DFT results

Ba₂Sc₂O₅ (P4/mmm) | PBEsol | B_0 117 GPa